Calculated properties

According to PBEsol, the (010) face of CrB-type ZrNi (d_slab = 4.9 Å) has a work function of 3.54 eV.
According to PBE, the (111) surface of Rb2SbCl6 (space group Fm-3m) (17.5 Å film) has a work function of 5.18 eV.
According to PBEsol, the (110) face of MoCrAl (space group I4mm, #107) (d_slab = 6.5 Å) (remark: doubtful) has a work function of 4.89 eV.
When NbC (Fm-3m) is measured, the work function is 4.02 eV (298 K). At the PBE level, the (001) surface of rock-salt NbC (space group Fm-3m) (9.0 Å film) shows a work function of 3.59 eV.
At the PBE+D3(BJ) level, a freestanding sheet of CuHFCl (space group R3m, #160) (thickness of 4 layers) (remark: doubtful) shows a work function of 9.57 eV.
At the HSEsol level, the (110) face of TaP (tantalum phosphide) (space group I4_1md, #109) (d_slab = 4.7 Å) shows a work function of 4.71 eV.
According to LDA, the (010) face of η2-AlCu (d_slab = 6.0 Å) has a work function of 4.88 eV.
According to PBEsol, the (10-10) face of PdSe (palladium(II) selenide) (space group P6_3/mmc, #194) (d_slab = 9.9 Å) has a work function of 5.23 eV.
At the r2SCAN+rVV10 level, the (11-20) face of PtNiAl3 (space group P3m1, #156) (d_slab = 8.2 Å) shows a work function of 4.86 eV.
Experiment gives the (001) surface of Ir (Fm-3m) a work function of 5.67 eV (fcc, single crystal, (001) face). At the AM05 level, the (001) face of fcc iridium (d_slab = 7.7 Å) shows a work function of 5.57 eV.
According to PBEsol, a (101) film of NiFe (about 10 Å thick ({111} on the underlying cubic axes)) has a work function of 5.09 eV.
According to LDA, a (110) film of WO2 (about 10 Å thick, with Se for the outermost O) has a work function of 4.68 eV.
According to PBE, neutral V_Bi in a sheet of BiSbSeTe2 (35-atom supercell) (remark: doubtful) has a work function of 5.11 eV.
At the LDA level, the (100) face of ZrGa3 (space group I4/mmm, #139) (d_slab = 5.9 Å) shows a work function of 4.04 eV.
At the LDA level, a (110) thin film of MnGa (~9 Å slab cut parallel to {100} of the cubic parent structure, with Al occupying the outermost Ga sites) shows a work function of 4.63 eV.
When VN (Fm-3m) is measured, the work function is 3.56 eV. At the PBEsol level, the (11-20) face of WC-type vanadium nitride (space group P-6m2, #187) (d_slab = 6.9 Å) shows a work function of 4.16 eV.
At the PBE level, a (010) film of Zr3RuW2Si3 (about 12 Å thick ({10-10} on the underlying hexagonal axes)) shows a work function of 3.86 eV.
According to PBE, the (11-20) surface of CoPtNi (space group P3m1) (4.0 Å film) has a work function of 4.83 eV.
According to HSE06, a freestanding sheet of HfSnS2Se2 (remark: doubtful: the step to a band edge, which was taken from another method's bands, may not hold here) has a work function of 6.23 eV.
At the PBEsol level, the (001) face of CoNiGeSi (space group P2_1/m, #11) (d_slab = 5.8 Å) shows a work function of 4.49 eV.
In experiments on La (phase not stated), the work function is 3.3 eV (thermionic). According to r2SCAN, the (0001) face of hexagonal close-packed lanthanum (d_slab = 11.9 Å) has a work function of 3.27 eV.
At the PBE+D3 level, the (100) face of Mg2SnSiN4 (space group I-4, #82) (d_slab = 7.1 Å) (remark: doubtful: the cells may differ in a second way, such as a distortion that only some of them made, so their differences needn't come from the stated change) shows a work function of 5.43 eV.
At the PBE level, the (11-20) face of SnCd2Se2Te (space group P3m1, #156) (d_slab = 6.3 Å) shows a work function of 4.56 eV.
At the PBEsol level, the (11-20) face of GeSi2C2Sn (space group P3m1, #156) (d_slab = 5.2 Å) shows a work function of 4.72 eV.
According to PBE, the (010) face of HfTiCSi (space group Pmc2_1, #26) (d_slab = 14.4 Å) has a work function of 3.99 eV.
According to PBEsol, the (100) face of BaSn (space group Cmcm, #63) (d_slab = 10.7 Å) has a work function of 2.83 eV.
According to PBEsol, the (11-20) face of TiMoN2 (space group P-6m2, #187) (d_slab = 8.5 Å) has a work function of 4.10 eV.
When Ag (phase not stated) is measured, the work function is 4.6 eV (polycrystal, Richardson value with fitted prefactor, thermionic emission). At the PBEsol level, the (11-20) face of Ag (silver) (space group R-3m, #166) (d_slab = 4.3 Å) (remark: doubtful) shows a work function of 4.42 eV.
At the PBEsol level, a freestanding sheet of TaW3S8 shows a work function of 5.82 eV.
According to PBE+D2, a freestanding sheet of 2H-niobium disulfide (space group P6_3/mmc, #194) (thickness of 3 layers) has a work function of 6.09 eV.
According to vdW-DF-cx, the (010) face of Sc2Pt3Si2 (space group Pbam, #55) (d_slab = 8.7 Å) has a work function of 3.54 eV.
At the PBE level, a (0001) thin film of Pt2Rh (~14 Å slab cut parallel to {111} of the cubic parent structure, with Ir occupying the outermost Pt sites) shows a work function of 5.51 eV.